First-principles data

Calculations on CeFe6Ga6 (Immm) with r²SCAN yield a formation energy of -0.24 eV/atom.

Calculations on Fe2Ga2Se5 (P-3m1) with r2SCAN+rVV10 yield a largest atomic magnetic moment of 3.35 Bohr magnetons and a magnetisation μ0M of 0.00 T.

Calculations on Zr3Mn4Ge4 (Immm) with r²SCAN yield an equilibrium crystal shape (ECS) elongation of 1.09, a flatness of the Wulff polyhedron of 1.12, a fractional area of the dominant set of symmetry-equivalent faces on the Wulff polyhedron of 57 %, a weighted surface energy of the Wulff shape of 1.49 J m-2, a formation energy ΔEf for a 5 nm crystallite of -0.367 eV/atom and a Wulff shape sphericity Ψ of 0.92.

Calculations on Sc4TcGa (P21/m) with r²SCAN yield a formation energy of -0.38 eV/atom.

Calculations on Fe8Co (I4/mmm) with r²SCAN yield an equilibrium crystal shape (ECS) elongation of 1, a flatness of the Wulff polyhedron of 1.01, a weighted surface energy of the Wulff shape of 2.624 J m-2, a formation energy ΔEf for a 5 nm crystallite of 0.177 eV/atom and a Wulff shape sphericity Ψ of 0.97.

With r²SCAN, we obtain for the (101) facet of Cu2AlBSe4 (I-4) a surface energy per unit area of 0.38 J m-2.

Calculations on CdGa2SnAs4 (I-42m) with HSE06+D3 yield a formation energy of -0.26 eV/atom.

Calculations on Cs2Bi4Se7 (P21/m) with r2SCAN+rVV10, harmonic yield a lowest zone-centre optical mode frequency calculated with r2SCAN (negative if imaginary) of 25 cm⁻¹, a r2SCAN frequency of the highest-lying Γ phonon before the LO-TO correction of 183 cm⁻¹, a lowest r2SCAN phonon frequency at zone-boundary points q = G/2 (negative if imaginary) of 13 cm⁻¹, a wavenumber of the largest imaginary mode at the r²SCAN level (written as negative, 0 if absent) of 0 cm⁻¹, a r²SCAN maximum phonon frequency ω_max of 185 cm⁻¹ and a first moment of the normalized r2SCAN phonon density of states of 94 cm⁻¹.

With HSE06, we obtain for HfCd7In16Ge8As32 (I-42m) a calculated VBM–CBM gap of 0.00 eV.

Calculations on LiSr2Ge2 (C2/m) with r²SCAN yield a V/N of 26.4 A^3/atom.

Calculations on SbSiTe3 (R-3) with r2SCAN+rVV10 yield a theoretical density of 5.43 g/cc, an energy relative to the most stable decomposition products of -24 meV atom⁻¹ and a cohesive energy Ec of 3.14 eV/atom.

Calculations on Fe8Co2Si (R-3m) with r²SCAN yield a shear modulus G of 87 GPa and a modulus of elasticity in tension of 224 GPa.